- In-Ga-Zn oxide (amorphous, 1:3:2 metal atomic ratio), Ga atom (bonded to 4 O at 1.85 to 1.87 Å), defect-free quenched configuration #8: r²SCAN (remark: such values missed their lab check; a learned potential made the glass) quadrupole interaction constant C_Q of the ⁷¹Ga nucleus -10.7 MHz, EFG asymmetry parameter η 0.65
- In substitutional at the Se site of freestanding single-layer 1T-PtSe2: r2SCAN+rVV10 (remark: such values missed their lab check) transition level ε(0/+) measured from the VBM 0.33 eV, transition level ε(0/+) measured down from the CBM 1.24 eV, Fermi-level position of the +1/0 charge-state transition, with the vacuum level as zero -5.62 eV, transition level ε(-/0) measured from the VBM 1.14 eV, transition level ε(-/0) measured down from the CBM 0.43 eV, Fermi-level position of the 0/-1 charge-state transition, with the vacuum level as zero -4.81 eV